Computed values

## tetragonal bismuth vanadium aluminum oxide Bi₂VAlO₆ [P4/mmm]
DFT (r2SCAN) results
electronic DOS in a window of about ±0.2 eV centered on the Fermi energy: 0.237 states/eV per atom
spin polarization near E_F: 83.68 %
highest spin moment of any atom: 1.669 μB

## orthorhombic Gd-Pt-Hg-Ga compound Gd₄PtHg₂Ga [Pmmm]
SevenNet-l3i5 (machine-learned potential) results
remark: without LO-TO splitting
ω_max(Γ): 130 1/cm

## cubic Ti-Mo compound TiMo₃ [Fm3̄m], ε_biax = +3% in the (111) plane, all other strains zero
r²SCAN+rVV10 results
electronic DOS in a window of about ±0.2 eV centered on the Fermi energy: 0.850 states/eV per atom
average v_F: 5.308 10⁵ m/s

## tetragonal MgIn₂GeN₄ [I4̄2m]
TASK results
orientationally averaged effective hole mass (harmonic average): 0.405 mₑ

## Hf5Fe4Au [P4/mmm], on the lattice of Ti5Fe4Au
hybrid DFT (HSE06) results
calculated bandgap energy: 0.00 eV

## orthorhombic barium zirconium titanium oxide Ba₃ZrTi₂O₉ [Amm2], (001) biaxial strain, ε = +0.5%
rigid-ion Morse (force field) results
mean atomic volume: 13.6 Å³/atom

## Hf4TiS5Se5 [P3m1]
rVV10 results
mean atomic volume: 23.7 Å³/atom

## monoclinic hafnium aluminum gallium nitride Hf₆AlGa₂N₃ [C2/m]
DFT (PBEsol) results
formation energy per atom: -1.15 eV/atom

## monoclinic lead mercury selenide Pb₅HgSe₆ [C2/m]
hybrid DFT (HSE06) results
d_min(Pb–first shell): 2.982 angstrom
maximum distance from Pb to its first-shell neighbors: 3.217 angstrom

## cubic tin phosphide Sn₃P₄ [P4̄3m]
DD-RSH-CAM results
calculated bandgap energy: 1.40 eV

## monoclinic Cu₂MnSiSSe₃ [Cm]
DFT (PBEsol) results
lowest optical phonon frequency at Γ (imaginary shown as negative): 49.81 1/cm

## double perovskite La₂ZnIrO₆, under 2.5 GPa
DFT (r2SCAN) results
maximum distance from La to its first-shell neighbors: 2.768 angstrom
volumetric strain: -1.452 %